orthorhombic Cs2VO2(AsO4) (Pmc21, #26), temperature: 1200 | PET-MAD, by classical dynamics at 300 K | αL(300 K) from MD with a universal MLIP 39.3 ×10⁻⁶ K⁻¹